[DFT-r2SCAN] triclinic La2BiV3O12 [P-1, no. 2]: bulk modulus B = 133 GPa
[DFT-r2SCAN] trigonal LaCuZnAs2 [P3m1, no. 156]: bulk modulus B = 80 GPa
[r2SCAN+rVV10] Li2Sn2S3 [C2/m]: bulk modulus B = 32 GPa
[DFT-r2SCAN] orthorhombic MnCoB2 [Pmc2_1, no. 26]: bulk modulus B = 257 GPa
[r2SCAN+rVV10] tetragonal SrCuPF [P4/nmm, no. 129]: bulk modulus B = 83 GPa
[DFT-PBEsol] cubic Lu4N3 [I-43m, no. 217]: bulk modulus B = 139 GPa
[DFT-PBEsol] rhombohedral Nb6N7 [R-3, no. 148]: bulk modulus B = 287 GPa
[DFT-r2SCAN] rhombohedral Ti2TaWC4 [R-3m, no. 166]: bulk modulus B = 310 GPa
[r2SCAN+rVV10] Dy3ScAlS7 [P63]: bulk modulus B = 62 GPa
[DFT-r2SCAN] cubic TiCrRe2 [Fm-3m, no. 225]: bulk modulus B = 286 GPa
[DFT-r2SCAN] CsIr5S8 [C2/m]: bulk modulus B = 87 GPa
[r2SCAN+rVV10] orthorhombic Ti3Ru3AsP2 [Pnma, no. 62]: bulk modulus B = 225 GPa